First-principles data

At the r²SCAN level, Ti₃WC₄ (space group R-3m) shows a permittivity at 633 nm (ε1) of 4.9 and a permittivity at 633 nm (ε2) of 12.